First-principles data

Q: What does HSE06 give for LaPbSbO6 [P312]?
A: The calculated band gap is 3.71 eV.

Q: What does HSE06 give for CuZn3Te4 [P-43m] (-1% biaxial strain in the (110) plane)?
A: The strain-induced change in total energy is 1.229 meV per atom and the half-trace of the in-plane stress tensor (compression negative) is -0.723 GPa.

Task: estimate the PBEsol result for BaPbF<sub>6</sub> (barium hexafluoroplumbate) [R-3m] (on the lattice of BaSnF6).
Answer: static k value 9.7

Q: What does HSE06 give for tetragonal SrCdO₂ [P4/mmm, No. 123]?
A: The calculated minimum vertical band gap is 1.856 eV.

Task: estimate the PBEsol result for Al$_{2}$SrTe$_{4}$ [I422, No. 97] (remark: without LO-TO splitting).
Answer: maximum zone-center phonon frequency (no LO-TO splitting) 343 cm^-1

Q: What does r2SCAN give for L12 Rh$_{3}$Ta (ε_[001] = +2.4%, uniaxial)?
A: The electronic density of states near the Fermi level (within about 0.2 eV) is 0.503 states/eV per atom, the mean Fermi speed is 5.467 10⁵ m/s, the strain-induced change in total energy is 8.380 meV per atom and the axial stress under uniaxial loading (tensile positive) is 7.759 GPa.

Q: What does PBEsol give for Al$_{4}$Co$_{5}$Si [P4/mmm, No. 123]?
A: The electronic density of states near the Fermi level (within about 0.2 eV) is 0.547 states/eV per atom, the spin polarization ratio near the Fermi energy is 20.36 %, the modulus of rigidity (Hill average) is 105.5 GPa, the Hill-averaged Young's modulus is 269.2 GPa, the elastic constant C$_{11}$ is 309.1 GPa and the elastic constant C$_{12}$ is 139.5 GPa.

In the lab, CdIn2Te4 (I-4) at ambient pressure shows a smallest direct gap of 1.25 eV (293 K, unpolarized, optical absorption).
Q: What does HSE06 give for defect chalcopyrite CdIn2Te4 [I-4] (at 1 GPa)?
A: The calculated minimum vertical band gap is 1.669 eV.